Computed values

According to DFT-r2SCAN, Br1 Cl1 I2 Rb2 in Cm, No. 8 ((1+1) SL) has a maximum phonon frequency at Γ (simulation cell) of 183.5 1/cm.
According to DFT-PBEsol, Al1 In1 N4 Sc2 in P4mm, No. 99 (remark: without LO-TO splitting) has a highest optical phonon frequency at Γ of 725 1/cm.
According to DFT-r2SCAN, Au1 Ba1 O2 in C2/m, No. 12 has a wavenumber of the lowest-lying optical phonon at the Brillouin zone centre (negative if imaginary) of 45.27 1/cm, a lattice thermal conductivity at room temperature, averaged over x, y and z of 3.427 W/m·K and a mean κ_lat of the monoisotopic crystal at room temperature of 3.437 W/m·K.
At the DFT-HSE06 level, Cs1 I1 O6 Sn1 in P312, No. 149 shows a volume of 18.5 Å3/atom.
At the DFT-PBEsol level, KScSeTe in R3m shows an orientationally averaged effective hole mass (harmonic average) of 0.297 m0, a Voigt–Reuss–Hill shear modulus of 23.40 GPa, an isotropic Young's modulus in the Voigt–Reuss–Hill (VRH) scheme of 58.27 GPa, an elastic tensor component C11 of 72.97 GPa and an elastic tensor component C12 of 20.53 GPa.
At the MS0 level, Ga4 Ge1 Sb2 Te1 in I-42m, No. 121 (remark: doubtful: the gap is so narrow that the bands may be inverted) shows an electron band mass of 0.02 m0.
According to DFT-r2SCAN, Cl3 I1 In1 Na1 Rb2 in Pm, No. 6 has a theoretical energy band gap of 3.67 eV.
At the DFT-PBEsol level, Ba2Y2Ag2S2TeSe3 in Cm shows an average bond length from Se to its 3 closest atoms of 2.791 Å and an average bond length from Te to its 3 closest atoms of 2.956 Å.
According to DFT-r2SCAN, Rb2AgSb in Cmcm has a volume of 38.1 Å3/atom.
According to MACE-MPA-0 (machine-learned potential), Au2 Cu2 In1 Sn1 in I4mm, No. 107 has a Voigt–Reuss–Hill shear modulus of 20.51 GPa, an isotropic Young's modulus in the Voigt–Reuss–Hill (VRH) scheme of 56.70 GPa, an elastic tensor component C11 of 99.69 GPa, an elastic tensor component C12 of 62.18 GPa, an elastic tensor component C13 of 71.60 GPa and an elastic tensor component C33 of 121.8 GPa.
At the mBEEF level, Mo3Pd in Pm-3n shows a volume of 15.1 Å3/atom.
At the rVV10 level, S2 Se2 Sn1 Zr1 in Pm, No. 6 (remark: without LO-TO splitting) shows a highest optical phonon frequency at Γ of 310 1/cm.
At the DFT-PBEsol level, Ga1 In6 Lu1 N8 in P3m1, No. 156 shows a theoretical lowest direct band-gap energy E_dir of 0.171 eV.
According to PBEsol+D3, In1 O2 Rb1 in R-3m, No. 166 has a ΔHf of -1.86 eV/atom.
According to DFT-PBEsol, Zr3Ag2PdAl3 in P-62m has a volume of 18.0 Å3/atom.
According to DFT-r2SCAN, Br1 Cl2 K1 in R-3m, No. 166 ([1-100], [0001] shear strain component = +1.5%) has a wavenumber of the lowest-lying optical phonon at the Brillouin zone centre (negative if imaginary) of 82.31 1/cm, an average high-frequency dielectric constant of 2.508 and a directionally averaged long-wavelength refractive index of 1.584.
At the DFT-PBEsol level, Co1 Ti5 in P4/mmm, No. 123 (remark: without LO-TO splitting) shows a highest optical phonon frequency at Γ of 298 1/cm.
According to DFT-PBEsol, Cd1 Se2 Te3 Zn4 in R3m, No. 160 (using the CdZn4S2Te3 cell parameters) has a wavenumber of the lowest-lying optical phonon at the Brillouin zone centre (negative if imaginary) of 24.02 1/cm.
According to MACE-MPA-0 (machine-learned potential), Ba2 Cd1 Mg3 Sb4 in C222, No. 21 has a ΔHf of -0.66 eV/atom.
According to DFT-HSE06, Cu1 Ir1 Pt1 in P4/nmm, No. 129 has a theoretical energy band gap of 0.00 eV.
According to DFT-PBEsol, Bi2 O2 Sr2 Te3 in C2/m, No. 12 has an electron band mass of 0.34 m0.
At the DFT-PBEsol level, N4 Y1 Zr3 in Pm-3m, No. 221 shows a ΔHf of -1.89 eV/atom.
At the DFT-PBEsol level, SnGe7Si4 in P1 shows a theoretical lowest direct band-gap energy E_dir of 0.253 eV.
According to DFT (LDA), ZnSnSb2 in I-42d (+3.6% biaxial strain in the (001) plane, other dimensions held) has an energy difference ΔE with respect to the unstrained lattice of 25.07 meV/atom and an average in-plane stress (tensile positive) of 3.458 GPa.
According to DFT-PBEsol, La2AgAuO6 in Pm (remark: doubtful) has a static dielectric constant κ of 14.7.
According to DFT-HSE06, SrSe3 in Pc has a ΔHf of -1.09 eV/atom.
According to DFT (LDA), MgNi in P4/mmm has a volume of 13.0 Å3/atom.
At the vdW-DF-cx level, In4 N1 Sb3 in Pmm2, No. 25 shows a ΔHf of 0.06 eV/atom.
According to DFT (LDA), Ni3 Y1 Zn2 in Cmmm, No. 65 has a DOS near EF (about ±0.2 eV) of 0.660 states/eV per atom.
At the HSE03 level, Ag1 Sc1 Zn2 in Fm-3m, No. 225 shows a theoretical energy band gap of 0.00 eV.
At the DFT-HSE06 level, Cu1 Pd2 Sn2 in C2/m, No. 12 shows a volume of 18.5 Å3/atom.
At the PET-OMAD-S (machine-learned potential) level, yttrium monocarbide in R-3m, No. 166 (remark: without LO-TO splitting) shows a highest optical phonon frequency at Γ of 508 1/cm.